Calculated properties

## amorphous In-Ga-Zn-O (In:Ga:Zn = 3:1:1), pristine
LAK ΔSCF on r2SCAN geometries results
remark: such values missed their lab check; a learned potential made the glass
Δ⟨BE(O 1s) − BE(Ga 2p)⟩ vs. crystalline β-Ga2O3, average over 8 quenched samples: -0.39 eV
lowest of 8 quenched samples, change in the mean EB(O 1s) − EB(Ga 2p) relative to crystalline β-Ga2O3: -0.43 eV
change in mean BE difference (O 1s minus Ga 2p) relative to crystalline β-Ga2O3, upper extreme of 8 quenched samples: -0.34 eV
between-sample variability (1 s.d.) of the shift in the mean O 1s binding energy referenced to Ga 2p, for 8 quenched samples: 0.04 eV
Δ(mean ΔBE O 1s − In 3d) vs crystalline In2O3, mean of 8 quenched samples: 0.00 eV
lowest shift among 8 quenched samples in the mean O 1s minus In 3d binding-energy difference, referenced to crystalline In2O3: -0.07 eV

## amorphous In-Ga-O with In:Ga = 1:5, pristine
r2SCAN ΔSCF results
remark: such values missed their lab check; a learned potential made the glass
Δ⟨BE(O 1s) − BE(Ga 2p)⟩ vs. crystalline β-Ga2O3, average over 8 quenched samples: -0.15 eV
lowest of 8 quenched samples, change in the mean EB(O 1s) − EB(Ga 2p) relative to crystalline β-Ga2O3: -0.18 eV
change in mean BE difference (O 1s minus Ga 2p) relative to crystalline β-Ga2O3, upper extreme of 8 quenched samples: -0.10 eV
between-sample variability (1 s.d.) of the shift in the mean O 1s binding energy referenced to Ga 2p, for 8 quenched samples: 0.03 eV
Δ(mean ΔBE O 1s − In 3d) vs crystalline In2O3, mean of 8 quenched samples: 0.28 eV
lowest shift among 8 quenched samples in the mean O 1s minus In 3d binding-energy difference, referenced to crystalline In2O3: 0.11 eV